Computed values

| Compound | Space group | Theory | Remark | Highest optical phonon frequency at Γ [cm-1] |
|---|---|---|---|---|
| HgMgS3Zn | P3m1 | PET-OMAD-S+D3(BJ) (machine-learned potential) | without LO-TO splitting | 378 |
| Co4Ge4Nb3 | Immm | SevenNet-l3i5 (machine-learned potential) | without LO-TO splitting | 319 |
| Co2Ge4HfTi | P4mm | DFT-PBEsol | without LO-TO splitting | 316 |
| Ir2Mo3Nb4 | P-3m1 | PET-OMat-S (machine-learned potential) | without LO-TO splitting | 216 |
| Pt2AgCu2 | I4mm | PET-OMat-S (machine-learned potential) | without LO-TO splitting | 224 |
| FeSe2Tl2 | Ibam | PET-OMat-S (machine-learned potential) | not the ground state; without LO-TO splitting | 222 |
| In3Al2P4As | R3m | SevenNet-0 (machine-learned potential) | without LO-TO splitting | 399 |
| Cd2Pb3O8 | C2/m | PET-OMat-S (machine-learned potential) | without LO-TO splitting | 541 |